| Crystal | Space group | Method | E$_{f}$ [eV atom⁻¹] | experimental value |
|---|---|---|---|---|
| ZnNi(CN)$_{2}$ | P3m1, No. 156 | DFT (r2SCAN) | 0.37 | - |
| Ba$_{2}$IrH$_{2}$ | I4/mmm, No. 139 | r2SCAN+D3 | -0.45 | - |
| NbW$_{9}$ | P4/mmm, No. 123 | DFT (r2SCAN) | -0.02 | - |
| Mg3W2B10 | Cmmm | DFT-PBE | -0.26 | - |
| RbBaFe$_{4}$P$_{4}$ | P4/mmm, No. 123 | DFT (r2SCAN) | -0.63 | - |
| MgVP$_{2}$O$_{7}$ | C2, No. 5 | r2SCAN+U | -2.66 | - |
| Lu$_{2}$Ag$_{2}$Al | P4/mbm, No. 127 | DFT (r2SCAN) | -0.29 | - |
| PbGe$_{2}$O$_{6}$ | P$\bar{3}$1m, No. 162 | HSEsol | -1.49 | - |
| Mg2Ni3Si-type Sm$_{2}$Rh$_{3}$Ga | - | DFT (r2SCAN) | -0.88 | - |
| Gd$_{6}$ZnAl | P4/mmm, No. 123 | DFT-PBE | -0.17 | - |
| K$_{2}$ZnI$_{4}$ (potassium tetraiodozincate) | P2$_{1}$, No. 4 | DFT (r2SCAN) | -1.28 | - |
| Gd$_{3}$ScS$_{6}$ | P2$_{1}$/m, No. 11 | DFT-PBE | -2.04 | - |
| CsRaBiThO$_{6}$ | P4/nmm, No. 129 | DFT (r2SCAN) | -2.49 | - |
| NiFeO2F | P-1 | r2SCAN+rVV10 | -1.74 | - |
| LuSc(BO$_{3}$)$_{2}$ | R$\bar{3}$, No. 148 | DFT-PBE | -3.03 | - |
| AuVF$_{7}$ | Pm, No. 6 | r2SCAN+U | -2.15 | - |
| MnFeSe$_{2}$ | P4$_{2}$/nmc, No. 137 | r2SCAN+rVV10 | -0.56 | - |
| Na2U3F12 | P3 | DFT-PBEsol | -3.26 | - |
| Na$_{6}$Si$_{2}$O$_{7}$ (sodium pyrosilicate) | P1, No. 1 | DFT (r2SCAN) | -2.35 | Na6Si2O7 (phase not stated): formation enthalpy -3632 kJ/mol, or -2.5095 eV/atom (298 K) |
| Ta$_{2}$Nb$_{4}$OsAu$_{2}$ | I4/mmm, No. 139 | DFT (r2SCAN) | -0.04 | - |
| KLa$_{2}$NiO$_{5}$ | P2$_{1}$/c, No. 14 | r2SCAN+U | -2.64 | - |
| KPdReO$_{5}$ | Imma, No. 74 | DFT (r2SCAN) | -1.51 | - |
| CuGa6Sb7Te8Cl24 | P-1 | r2SCAN+D4 | -0.95 | - |
| Cu$_{2}$ZnSiTe$_{4}$ | Pmn2$_{1}$, No. 31 | DFT (r2SCAN) | -0.23 | - |